Simulation summary

We ran GAM on AsTeCl (P63mc) and found that its harmonic mean of the directional hole effective masses is 0.760 m0.